Compound & Space group & System & Theory & Result \\
\hline
Bi$_{2}$Pb$_{2}$O$_{7}$ & Cm & - & HSE06 & calculated bandgap energy 1.8 eV \\
InMn$_{3}$Cs$_{4}$Cl$_{12}$ & Im$\bar{3}$m & - & r2SCAN+U+rVV10 & minimum manganese–chlorine bond distance d$_{min}$ 2.47 Å; minimum indium–chlorine bond distance d$_{min}$ 2.69 Å; minimum cesium–chlorine bond distance d$_{min}$ 3.65 Å \\
Ga$_{2}$Co$_{2}$Mg & P4/m & - & r2SCAN & minimum cobalt–gallium bond distance d$_{min}$ 2.42 Å; minimum magnesium–gallium bond distance d$_{min}$ 2.66 Å \\
Fe$_{3}$Ca$_{3}$SbSi$_{2}$O$_{14}$ & P321 & 121Sb Mössbauer parameters & r2SCAN & chemical isomer shift of antimony with respect to InSb 8.01 mm/s; Sb quadrupole interaction eQV_zz 1.51 mm/s; principal component of the electric field gradient at the antimony site -3.44 ×10²¹ V/m²; antimony electric field gradient (EFG) asymmetry parameter 0.04 \\
VRb$_{3}$O$_{3}$Se & R3c & - & r2SCAN with spin–orbit coupling & r2SCAN+SOC band gap 3.25 eV \\
SnZn$_{2}$Rh$_{4}$Mg & P4/mmm & - & r2SCAN & principal component of the electric field gradient at the tin site 1.39 ×10²¹ V/m²; tin electric field gradient (EFG) asymmetry parameter 0.00 \\
PaMoO5 & C2/c & - & r2SCAN & maximum sphere-projected spin moment 0.45 μB \\
Pt$_{4}$RhTa & C2/m & - & r2SCAN & smallest platinum–platinum separation d$_{min}$ 2.76 Å; minimum rhodium–platinum bond distance d$_{min}$ 2.76 Å; minimum tantalum–platinum bond distance d$_{min}$ 2.77 Å \\
Cu$_{2}$RhSr$_{8}$ & C2/m & - & r2SCAN+rVV10 & ρλ along the worst axis 56.6 ×10⁻¹⁶ Ω m²; transport spin polarization P$_{t}$ -25 % \\
SnBa$_{4}$TeI$_{2}$ & P2/m & 119Sn Mössbauer parameters & r2SCAN+rVV10 & δ(Sn) relative to CaSnO$_{3}$ or SnO$_{2}$ 1.97 mm/s; nuclear quadrupole splitting of Sn -0.32 mm/s; principal component of the electric field gradient at the tin site 3.80 ×10²¹ V/m²; tin electric field gradient (EFG) asymmetry parameter 0.17 \\
PuPaNa$_{2}$Te$_{4}$ & P2/m & - & r2SCAN+rVV10 & Fermi-level density of states 0.66 per eV per atom \\
Al$_{2}$PdIr$_{2}$CrTi$_{2}$ & P$\bar{4}$m2 & - & r2SCAN & net magnetization 0.13 T; P(E$_{F}$) -43 % \\
Sn$_{2}$AlGaCa$_{3}$ & Imm2 & - & r2SCAN & shear modulus μ 30.6 GPa; elastic modulus (E) 74.9 GPa; lateral contraction ratio ν 0.22; volumetric mass density 3.89 g/cm^3; bulk modulus B 44.0 GPa; universal anisotropy factor A$_{U}$ 0.44 \\
NbRaRbS$_{4}$ & P2$_{1}$/m & - & r2SCAN+rVV10 & principal component of the electric field gradient at the niobium site -3.83 ×10²¹ V/m²; niobium electric field gradient (EFG) asymmetry parameter 0.04; unsigned quadrupole coupling constant (QCC) of Nb 29.6 MHz; highest NQR transition frequency for Nb 4.93 MHz \\
Bi$_{2}$AgSc & P4/mmm & - & r2SCAN & 6p orbital population per Bi atom (occupied states) 3.6; DOS-weighted average of E − E$_{F}$ over occupied Bi 6p states -3.16 eV \\
Pd$_{3}$SrB & Pm$\bar{3}$m & - & r2SCAN & PDOS(E$_{F}$) of strontium 4d orbitals per eV per atom of Sr 0.27; PDOS(E$_{F}$) of palladium 4d orbitals per eV per atom of Pd 0.50; PDOS(E$_{F}$) of boron 2p orbitals per eV per atom of B 1.09 \\